Calculated properties

Crystal	Case	Method	Effective coordination of Bi atoms	Mean bond distance of Bi to its bonded neighbours [Å]	Effective coordination of Hf atoms	Mean bond distance of Hf to its bonded neighbours [Å]	Effective coordination of O atoms	Mean bond distance of O to its bonded neighbours [Å]
monoclinic (P21/c) HfO2 with Bi on 12.5% of the cation sites and compensating vacancies on 3.12% of the O sites	stress-free, one quasi-random Hf28Bi4O62 cell	r2SCAN+rVV10	5.2	2.254	6.4	2.118	3.3	2.129